formula, space group, system, method, remark, result, expt.
Ag₄GeCS₆, Cm, -, SevenNet-0 (machine-learned potential), -, bulk modulus B_0 11 GPa, -
GaAlO₃, -, "Hg_{Ga} in a sheet, 1 out of 7", DFT-HSE06, doubtful, ionization potential 9.12 eV, -
3R-MoS₂, R3m, -, PET-OMAD-S+D3(BJ) (machine-learned potential), -, formation energy -1.09 eV/atom, "MoS2 (molybdenite, C7, P63/mmc): formation enthalpy -276.1 kJ/mol (298.15 K)"
Ga2TeSe, R3m, "sheet, 1 layer", PET-OMAD-S+D3(BJ) (machine-learned potential), -, formation energy -0.26 eV/atom, -
Zr2VZn3, R-3m, -, DFT (LDA), -, net spin moment 0.00 μB/atom, -
Fe₃Co, Immm, "(010) slab, d_slab = 4.0 Å", DFT-PBEsol, -, net spin moment 2.45 μB/atom, -
TiMoN, I4₁md, "(110) slab, d_slab = 5.9 Å", DFT-PBEsol, -, specific surface energy 2.96 J/m^2, -
LiHg, R3̄m, "Vac_{Li}⁰, supercell size: 32 atoms, chemical potential limit: Li-rich", MACE-MPA-0 (machine-learned potential), doubtful: it relaxed to a cell whose proportions differ from the given one's by over 8%, formation enthalpy 0.81 eV, -